DFT results

Compound; Case; Method; Remark; Result
Ca,Nb-codoped polar orthorhombic ZrO₂ (Pca2₁) with 3.12% Ca and 6.25% Nb on the cation sites; 0 GPa, Zr₂₉Nb₂CaO₆₄ quasirandom supercell, single configuration; r²SCAN+rVV10; not checked against measurements; mean optical permittivity 5.12
HfF₄ (amorphous); reaction Hf* + F* + SiI4(g) → HfI* + SiFI3(g) at a top Hf atom (originally bonded to 6 F), 1.39 nm² slab cell; RPBE//r²SCAN+rVV10; "not checked against measurements; one site of one small amorphous model"; reaction energy of the ligand's uptake 0.10 eV
Σ73 (1 1 12)[1-10] symmetric tilt grain boundary in bcc Ta; -; r²SCAN + Landauer transport; this method missed its lab check; "specific resistance 0.523 fΩ m²; mean electron reflection probability 48.1 %; Landauer conductance per area 0.9198 ×10¹⁵ S/m²"
low quartz (SiO₂); nearest-neighbor C_Si–Mg_Si pair, charge state -2, C1 symmetry; RPBE at r²SCAN's lattice; -; bond length C-O (the shortest at the defect) 1.280 Å
O vacancy near the interface of amorphous Al₂O₃ on bixbyite In₂O₃(001); 0.0 Å into the bixbyite In2O3 from interface 1, total charge 0, reaction: the O vacancy + H2 → 2 H on its cations; r²SCAN; "one path at one site in one model; only H's modes are counted; not checked against measurements"; "zero-point correction to the forward barrier (with hydrogen) -0.085 eV; zero-point correction to the forward barrier (with deuterium) -0.060 eV; zero-point correction to the reverse barrier (with hydrogen) -0.089 eV; zero-point correction to the reverse barrier (with deuterium) -0.063 eV; zero-point correction to the reaction energy (with hydrogen) 0.004 eV; zero-point correction to the reaction energy (with deuterium) 0.003 eV"
reaction Ru(C2H5)Cp(CO)2* → RuCp(CO)2* + C2H5* on Ru(0001) precovered with 1.9 (Cp) per nm²; slab cell with a surface area of 1.59 nm²; harmonic transition-state theory on optB88-vdW//rev-vdW-DF2; "the same calculation in rev-vdW-DF2 missed its lab check on clean surfaces' barriers; may be too fast, as any rise to the separated fragments isn't counted"; "log10 of the forward rate constant in s⁻¹ (200 °C) 5.4; log10 of the forward rate constant in s⁻¹ (300 °C) 6.7; log10 of the forward rate constant in s⁻¹ (400 °C) 7.6; log10 of the reaction probability per collision from the gas (300 °C, if the layer doesn't block it) 0.0"
bare TiN(100) versus amorphous Si3N4 with 4.3 NH2 and 4.3 NH per nm²; "initial uptake of tricarbonyl(1,3-cyclohexadiene)ruthenium after the inhibitor acetylacetone (enol) (100 Pa; a layer with a one-molecule gap in each cell wherever it stays), precursor at 10 Pa"; transition-state theory on r²SCAN+rVV10 (no better than guessing on published processes); "this method missed its lab check on sticking probabilities; first steps on ideal surfaces, not a film's selectivity; one patch of a glass that a learned potential made; the slab has a lower form; this approach missed its lab check on selectivity; uptake on TiN(100) may be too low"; "log10 of the uptake rate on TiN(100) over that on Si3N4 (150 °C) -6.9; log10 of the uptake rate on TiN(100) over that on Si3N4 (250 °C) -5.8; log10 of the uptake rate on TiN(100) over that on Si3N4 (350 °C) -5.1"
1T-SnS₂ monolayer, free-standing, with adjacent upper-face and lower-face S vacancies at minimum separation and one Sr atom; -; rev-vdW-DF2 on r²SCAN+rVV10 geometries; "the same calculation in r2SCAN+rVV10 missed its lab check; may not be converged"; "energy relative to the free atom (at the transition state for passing through) -2.60 eV; energy relative to an adatom on the pristine sheet (at the transition state for passing through) 1.13 eV"